Calculated properties

crystal & case & theory & remark & highest filled level relative to the wurtzite film's (aligned at the anions) [eV] & lowest empty level relative to the wurtzite film's (aligned at the anions) [eV] \\
\hline
Si-doped layered hexagonal Al$_{0.75}$Sc$_{0.25}$N with charge-compensating cation vacancies (Si on 6.25%, vacancies on 2.08% of cation sites), layers held flat & clamped to the wurtzite phase's (0001) plane at -3% biaxial strain, one quasi-random Al32Sc12Si3N48 cell & HSE06 on r2SCAN+rVV10 geometries & not checked against measurements & 0.29 & -0.28 \\